DFT results

| Formula | Space group | System | Method | Remark | Result |
|---|---|---|---|---|---|
| CaLaS2 | P4/mmm | - | GGA-PBEsol | - | bulk modulus K 76 GPa |
| Hg<sub>2</sub>OS | Cm, No. 8 | - | HISS | - | cell volume per atom 20.7 Å³/atom |
| MgZn5CdS7 | Cm | - | GW (G0W0@r²SCAN) | - | theoretical minimum direct band gap 3.355 eV |
| LiSrCuF<sub>6</sub> | P312, No. 149 | under uniaxial strain of +2.25% in the [1-100] direction | HSE | - | theoretical band-gap energy 4.17 eV |
| CsAlSeS | Ama2 | +1% uniaxial strain along [001], other dimensions held | HSE | - | theoretical minimum direct band gap 3.938 eV |
| Sc<sub>3</sub>ZnO | Pm-3m, No. 221 | - | MS0 | - | cell volume per atom 16.7 Å³/atom |
| La<sub>6</sub>InAgZn<sub>4</sub> | I4/mmm, No. 139 | - | PET-OMat-S (machine-learned potential) | - | lowest Γ-point phonon frequency excluding acoustic modes (imaginary reported as negative) 27.94 cm-1 |
| cubic dicalcium germanide | - | (001)-plane biaxial strain: -0.75% | r²SCAN | - | E(ε) − E(0) 1.231 meV per atom; average in-plane stress (tensile positive) -0.740 GPa |
| Sn<sub>2</sub>Ge<sub>4</sub>SiC | Fmm2, No. 42 | - | optPBE-vdW | - | average DOS within approximately ±0.4 eV of the Fermi level 0.102 states/eV per atom |
| Sc<sub>2</sub>PtPd | P4/mmm, No. 123 | - | optB88-vdW | - | heat of formation -1.16 eV/atom |
| ordered In<sub>0.2</sub>Ga<sub>0.8</sub>As | R3m, No. 160 | - | r²SCAN | - | a 4.068 angstrom; c 49.98 angstrom; theoretical density 5.344 g/cm³; ⟨d<sub>NN</sub>⟩ 2.466 angstrom |
| CuAgB<sub>2</sub>S<sub>2</sub>Se<sub>2</sub> | C2, No. 5 | (010)-plane biaxial strain: -0.8% | GGA-PBEsol | without LO-TO splitting | highest phonon wavenumber at q = 0 (without LO–TO splitting) 643 cm-1 |
| CaRuPtSi<sub>2</sub> | I-4m2, No. 119 | - | GGA-PBEsol | - | lowest Γ-point phonon frequency excluding acoustic modes (imaginary reported as negative) 144.9 cm-1; e-ph resistivity at room temperature (I ∥ ab) 14.15 μΩ-cm; phonon contribution to the c-axis resistivity at room temperature 9.752 μΩ-cm; electron-phonon coupling strength λ 0.209; electron MFP at room temperature 13.86 nm |
| MgHgS2 | R-3m | - | GGA-PBEsol | - | lowest Γ-point phonon frequency excluding acoustic modes (imaginary reported as negative) 84.31 cm-1; mean electronic dielectric constant ε<sub>∞</sub> 6.051; orientationally averaged refractive index in the long-wavelength limit 2.460 |
| SrCa3Rh6Mg2 | R3m | - | r²SCAN | - | cell volume per atom 18.9 Å³/atom |
| TiSeTe | P63mc | - | MS-B86bl | doubtful: it includes the strain energy of another functional's geometry | heat of formation -0.93 eV/atom |
| HfTi3CN | Amm2 | - | PET-MAD-S 1.6 (machine-learned potential) | - | heat of formation -1.10 eV/atom |
| Sr2ScTaO6 | R-3 | - | r²SCAN+D3(BJ)-ATM | - | lowest Γ-point phonon frequency excluding acoustic modes (imaginary reported as negative) -29.12 cm-1; mean electronic dielectric constant ε<sub>∞</sub> 4.293; orientationally averaged refractive index in the long-wavelength limit 2.072; optical anisotropy Δn (n<sub>e</sub> − n<sub>o</sub>) -0.020 |
| La<sub>2</sub>CaSnO<sub>6</sub> | R-3, No. 148 | lattice parameters set to La<sub>2</sub>PbSnO<sub>6</sub> values | HSE06+BSE | - | 589 nm refractive index with excitonic contributions included 2.058 |
| TiMoRu<sub>3</sub>Co<sub>3</sub> | P4mm, No. 99 | - | HSE | - | average DOS within approximately ±0.2 eV of the Fermi level 0.657 states/eV per atom |
| ZrCl<sub>4</sub> (zirconium tetrachloride) | I-42m, No. 121 | at 2 GPa | rVV10 | - | lowest Γ-point phonon frequency excluding acoustic modes (imaginary reported as negative) 88.61 cm-1 |
| TiRh2Cu | P4/mmm | - | GGA-PBEsol | - | lowest Γ-point phonon frequency excluding acoustic modes (imaginary reported as negative) 154.8 cm-1; e-ph resistivity at room temperature (I ∥ ab) 26.28 μΩ-cm; phonon contribution to the c-axis resistivity at room temperature 45.19 μΩ-cm; electron-phonon coupling strength λ 0.424; electron MFP at room temperature 4.052 nm |
| LaYO<sub>2</sub>H<sub>2</sub> | P-4m2, No. 115 | (1,1) superlattice | HSE | - | heat of formation -2.34 eV/atom |
| SrZn2O3 | Immm | - | GGA-PBEsol | - | cell volume per atom 12.2 Å³/atom |